* K2TiI2Br4 in C2/m, #12: r2SCAN+rVV10 energy of formation -1.5 eV per atom
* ScCo4Ge6 in I-42m, #121: DFT (r2SCAN) bulk modulus 148 GPa
* MgRh4Zn2Ga in P4/mmm, #123: DFT (r2SCAN) electrons per atom (filled shells, Ga 4p) 2.4, band centre from the Fermi level (filled shells, Ga 4p) -3.77 eV
* Fr5AuPoO2 in P4/mmm, #123: r2SCAN+rVV10 shifted to the HSE06 gap refractive index at long wavelengths 2.02, electronic permittivity 4.07, refractive index at 589 nm 2.15, birefringence at long wavelengths 0.088, birefringence at 589 nm 0.124, onset of direct absorption at 1 per μm 2.54 eV
* Li4Ni3Sn3Nb2O16 in Cm, #8: r2SCAN+U sizes of spin moments (with spin-orbit coupling, Ni) 1.67 μB
* K2TlCrI6 in R-3, #148: r2SCAN+U+rVV10 net moment 0.0 μB per atom
* La3Y4Ag in P4/mmm: DFT (r2SCAN) permittivity at 633 nm (ε1) -5.0, permittivity at 633 nm (ε2) 20
* VPd9In2 in P4/mmm: DFT (r2SCAN) energy of formation -0.4 eV per atom
* Pb2InNpBr8 in P2/m, #10: r2SCAN+U mean Bader basin volume (Pb) 26.5 Å³, mean Bader basin volume (In) 31.4 Å³, mean Bader basin volume (Np) 22.4 Å³, mean Bader basin volume (Br) 42.1 Å³
* BaAuAl2Ge in I4mm: DFT (r2SCAN) unscreened plasma energy of free electrons 3.85 eV, least unscreened plasma energy over polarisations 1.96 eV, lowest plasmon 12.54 eV, sunlight absorbed by an opaque piece 45 %, daylight through a 10 nm film 19 %, width of hyperbolic range 0.00 eV
* CaMg4Sn2 in P4_2/mnm, #136: DFT (r2SCAN) elastic constant (C11) 74.6 GPa, elastic constant (C12) 23.9 GPa, elastic constant (C13) 25.5 GPa, elastic constant (C33) 95.9 GPa, elastic constant (C44) 24.7 GPa, elastic constant (C66) 14.5 GPa
* CaMgSe2 in R3m, #160: r2SCAN shifted to the HSE06 gap refractive index at long wavelengths 2.37, electronic permittivity 5.62, refractive index at 589 nm 2.51, birefringence at long wavelengths 0.065, birefringence at 589 nm 0.083, Abbe number 13